Simulation summary

Q: What does rVV10 give for Ni₅GeS₂ [I4/mmm, tetragonal]?
A: The density of states within about 0.4 eV of the Fermi level is 0.648 states/eV per atom.